Computed values

zinc-blende ZnSe [#216] / HSE / calculated widest gap in the density of states around E_F: 2.338 eV / calculated E_LUMO − E_HOMO: 2.338 eV; vs measured: band gap = 2.82 eV
tetragonal LaVO4 [I41/amd], H substituting for O, 12.5% H / r2SCAN+SOC / total spin moment m_s of the cell: 1 μB / highest spin moment of any atom: 0.904 μB / maximum absolute local orbital moment: 0.006 μB
wilkmanite (Ni3Se4) [#12], (0 0 1) facet, 10.5 Å film / GGA-PBEsol / workfunction: 5.19 eV
Ni9Zn2Sb [P4/mmm], neutral Sb vacancy, 48-atom cell / GGA-PBEsol / electronic DOS in a window of about ±0.4 eV centered on the Fermi energy: 1.202 states/eV per atom / spin polarization near the Fermi level: -32.48 % / total spin moment m_s of the cell: 11.69 μB / highest spin moment of any atom: 0.427 μB
Ag2 Co1 Cu2 [#139] / EAM (force field) (remark: without LO-TO splitting) / highest-frequency Γ mode without LO–TO splitting: 245 cm-1
Rb2MgFeH6 [P-3m1] / DD-RSH-CAM / calculated band-gap energy: 7.05 eV
Al1 Hf2 Pt2 Sb1 [#122] / GGA-PBEsol / polycrystalline shear modulus in the Voigt-Reuss-Hill approximation: 69.17 GPa / E_Hill: 180.5 GPa / C11: 231.1 GPa / C12: 117.4 GPa / C13: 115.1 GPa / C33: 228.6 GPa
As1 S2 Tl1 [#2] / r2SCAN+rVV10 / m_h* (harmonic average over directions): 0.550 m₀
Se1 Si1 [#36], two-dimensional (2D) nanosheet, 1 layer / r2SCAN+D4 / m_h* (harmonic average over directions): 0.965 m₀
rock-salt GaTe, platinum substitutional on gallium (PtGa), 1 in 27 / r2SCAN+SOC (remark: doubtful: it includes the strain energy of another functional's geometry) / ΔE_sub: -0.69 eV
Co1 La1 N3(0 1 0) slab [#12], 4.0 Å film / GGA-PBEsol / surface energy per unit area: 0.71 J m⁻²
Hf1 Mo1 Si1(10-10) slab [#189], 6.1 Å film / GGA-PBEsol / workfunction: 4.18 eV
CsTlCu2Cl4 [I222], (100) surface, 18.4 Å film / DFT-LDA / ionization energy: 5.45 eV
Bi2S2Se [Immm], (010) surface, 11.1 Å film / N12-SX / E_vac − E_CBM: 3.80 eV
Au2 In2 Sn1(0 1 0) slab [#11], 4.7 Å film / HISS+SOC / workfunction: 4.45 eV
Ag2 Ca1 Zn9 [#12], neutral zinc-site vacancy (VZn) (site 3 of 3), 36-atom cell / r²SCAN (remark: doubtful: a label or description may not fit the structure that was computed) / average outward relaxation of the first-neighbor shell around the defect: -0.234 Å / greatest distance moved by any host atom: 2.204 Å
RbKCdSn [Amm2] / GGA-PBEsol / formation enthalpy: -0.20 eV per atom
In1 Pt2 Y1(0 1 0) slab [#11], 8.7 Å film / SOGGA / electronic DOS in a window of about ±0.2 eV centered on the Fermi energy: 0.455 states/eV per atom
Ta2Nb5 [R-3m], (0001) surface, 6.6 Å film / r²SCAN / average nearest-neighbor distance: 2.674 Å / distance between the top and bottom atomic planes of the slab: 5.020 Å / smallest interatomic separation: 2.510 Å
Cd4 Mg2 Se1 Te5 [#25] / DD-r2SCANH / calculated widest gap in the density of states around E_F: 2.362 eV / calculated E_LUMO − E_HOMO: 2.362 eV
C3 Ge1 Si3 Sn1 [#6], bismuth substitutional on tin (BiSn), 1 in 4 / HSE (remark: doubtful: it includes the strain energy of another functional's geometry) / ΔE_sub: 1.61 eV
SrNiSn2 [P21/m] / HSE / atomic volume: 24.3 A^3/atom
ordered Sr0.5Ca1.5Ge [#26] / HSE / atomic volume: 29.6 A^3/atom
kesterite Cu2ZnSnSe4 [I-4], Re substituting for Sn, 1 in 5 / GGA-PBEsol / ΔE_sub: 2.71 eV